gaseous GeMe2(OMe)2, name: dimethoxydimethylgermane / r²SCAN-D4//ωB97X-D3(BJ) (remark: not checked against measurements) / IP_vert 9.05 eV / IP_ad 8.77 eV
gaseous AlMe(OtBu), name: (tert-butoxo)(methyl)aluminium / r²SCAN-D4//ωB97X-D3(BJ) (remark: not checked against measurements) / IP_vert 7.08 eV / IP_ad 6.32 eV / EA_v 0.60 eV / adiabatic electron affinity (EA_a) 0.90 eV / first VDE of the corresponding monoanion 1.13 eV
gaseous WCl(OH), name: chloro(hydroxo)tungsten / B2GP-PLYP-D3(BJ)//ωB97X-D3(BJ) (remark: not checked against measurements; a ground state's spin is unsure) / IP_vert 7.56 eV / IP_ad 7.52 eV / EA_v 0.56 eV / adiabatic electron affinity (EA_a) 1.12 eV
gaseous (CF3)2C=CH2, name: hexafluoroisobutene / ωB97M-V//ωB97X-D3(BJ) / IP_vert 11.84 eV / IP_ad 11.32 eV / adiabatic electron affinity (EA_a) 0.42 eV
gaseous Ga(NCO), name: (isocyanato)gallium / r²SCAN-D4//ωB97X-D3(BJ) (remark: not checked against measurements) / IP_vert 10.21 eV / IP_ad 9.68 eV / EA_v 0.35 eV / adiabatic electron affinity (EA_a) 0.43 eV / first VDE of the corresponding monoanion 0.57 eV
gaseous InCl(OH)2, name: chlorodihydroxoindium / CCSD(T)//ωB97X-D3(BJ) (remark: not checked against measurements) / IP_vert 11.65 eV / IP_ad 10.56 eV / EA_v 0.68 eV / adiabatic electron affinity (EA_a) 1.70 eV / first VDE of the corresponding monoanion 2.90 eV
gaseous Ti(C5Me5), name: (pentamethylcyclopentadienyl)titanium / r²SCAN-D4//ωB97X-D3(BJ) (remark: not checked against measurements; a ground state's spin is unsure) / IP_vert 5.16 eV / IP_ad 5.11 eV / EA_v 0.29 eV / adiabatic electron affinity (EA_a) 0.32 eV / first VDE of the corresponding monoanion 0.33 eV
gaseous AlMe2(PH3), name: dimethyl(phosphine)aluminium / PBE0-D3(BJ)//ωB97X-D3(BJ) (remark: not checked against measurements) / IP_vert 6.08 eV / IP_ad 5.32 eV / EA_v 0.18 eV / adiabatic electron affinity (EA_a) 0.53 eV / first VDE of the corresponding monoanion 0.81 eV